Calculated properties

Calculations on an O atom (neighbours Ga at 1.84 Å (which has 4 O), Zn at 2.03 Å (4 O), Ga at 2.11 Å (6 O), Zn at 2.26 Å (5 O); 2.31 Å from the defect) at interstitial H (charge 0; as H on metal; nearest metals Zn at 1.8 Å, Ga at 2.5 Å, Ga at 2.6 Å, Ga at 2.8 Å and Zn at 2.9 Å) in InGaZnO4 in the amorphous phase with LAK on r²SCAN geometries (remark: a learned potential made the glass; the structure isn't a minimum in HSE06; this form is never the stable one in HSE06) yield a spin-up minus spin-down s-electron count in the atomic PAW sphere of 0.005 electrons and an α minus β p-electron population in the atom's PAW sphere of 0.123 electrons.